formula, space group, case, method, remark, result
CH2CC(O)CHCCC adsorbed on the Ir(211) surface, -, -, r2SCAN+rVV10//rev-vdW-DF2, the same calculation in rev-vdW-DF2 missed its lab check, "formation energy (against CH4(g), H2O(g) and H2(g)) 8.71 eV"
"3-atom Rh cluster on chlorinated monoclinic HfO2(-111), with 2.3 terminal Cl and 6.9 bridging Cl per nm²", -, "most stable isomer identified, with any surface reaction", rev-vdW-DF2, "the same calculation in r2SCAN+rVV10 missed its lab check; an atom lies within the surface; it reacts with the surface, and a lower structure may well be missing", energy per atom relative to the bulk metal 1.67 eV; binding energy per atom against free atoms (positive if bound) 4.44 eV
amorphous InGaZnO4 of low density (5.53 g/cm³), -, "Zn atom (bonded to 5 O at 1.95 to 2.20 Å), defect-free, quenched sample 5", r2SCAN meta-GGA, such values missed their lab check; a learned potential made the glass, quadrupole coupling C_Q of ⁶⁷Zn -22.6 MHz; field-gradient asymmetry η 0.13
gas-phase dissociative ionization e⁻ + SnMe(NMe2)2 → SnMe(NMe2) + NMe2⁺ + 2 e⁻, -, -, ωB97M-V//ωB97X-D3(BJ), "not checked against measurements; a ground state's spin is unsure; the ion is taken intact, though it has a lower isomer", thermochemical threshold energy at 0 K 9.83 eV
In2O3 in the amorphous state, -, "O atom (bonded to 4 In; 2.91 Å from the defect) at interstitial H (charge -1; as H on metal; nearest metals In at 1.8 Å, In at 2.0 Å, In at 3.1 Å, In at 3.4 Å and In at 3.4 Å)", LAK on r2SCAN geometries, such values missed their lab check; a learned potential made the glass; usually not the lowest form at this charge; includes a lasting rearrangement of the glass, quadrupole coupling C_Q of ¹⁷O 2.24 MHz
the intermediate in the aqueous cleavage of the Si-C bond of Si(OH)3-CH2SiH3 (a cluster model of SiC or SiCO) by OH⁻, -, "6 further explicit waters, etchant at 1 mol/L, associative path; at this point: adduct", B3LYP-D4/C-PCM, -, Si-C distance (bond to the leaving group) 1.894 Å
β-Si3N4, P63/m, "Zr migration by the interstitial mechanism, path: the lowest for long-range travel along one line, charge +2", r2SCAN meta-GGA, the supercell may bias an open shell's anisotropy; not checked against measurements, migration barrier at a hydrostatic volume change of -1.5% 0.743 eV; migration barrier at a hydrostatic volume change of +1.5% 0.758 eV; migration barrier at -2% biaxial strain in the (001) plane 0.838 eV; migration barrier at +2% biaxial strain in the (001) plane 0.658 eV; migration barrier at -1% strain under uniaxial stress along [100] in the most favourable orientation 0.721 eV; migration barrier at +1% strain under uniaxial stress along [100] in the most favourable orientation 0.681 eV
organosilicate glass (SiCOH) with one methyl group to three Si (modelled as Si30C10O55H30), -, "reaction Si-O + H2O → Si-OH + H-O of one molecule with one Si-O bond, at one 1.62 Å bond picked for a low transition state, with the attacked Si bonded to 4 O, and the leaving O to 2 Si at an angle of 122° to the bond", PBE0-D3(BJ) on r2SCAN+rVV10 geometries, the same calculation in r2SCAN+rVV10 missed its lab check on reaction energies; the glass is a bond-switching model, "reaction energy (from the free gas and the empty glass, negative if favourable) -0.25 eV"